PBEsol run on Fe3GeSn2 (space group #191), 120° magnetic order finished: average nearest-neighbor distance = 2.556 Å
r2SCAN run on Cr5W2 (space group #139) finished: electronic density of states near the Fermi level (within about 0.2 eV) = 0.629 states/eV per atom
PBEsol run on FeCo4In5 (space group P4/mmm) finished: volume per atom = 14.7 Å³/atom
HSE06 run on Au2Mo2O7 (space group #2), lattice parameters set to Ag2Mo2O7 values (remark: doubtful: a control may not isolate what it is meant to, or may not be quite as described) finished: theoretical E_g^dir = 2.452 eV
PBEsol+SOC run on Co7Pt (space group Fm-3m), +3% biaxial strain in the (001) plane, other dimensions held finished: net magnetic moment μ = 1.51 μ_B/atom
r2SCAN+D3(BJ) run on Se10Sn3Zr2 (space group #12), +1.6% [010] uniaxial strain finished: volume per atom = 26.4 Å³/atom
HSE06 run on C2GaSTi4 (space group #187) finished: volume per atom = 12.9 Å³/atom
PBEsol run on CuF6Gd (space group #166) finished: volume per atom = 11.1 Å³/atom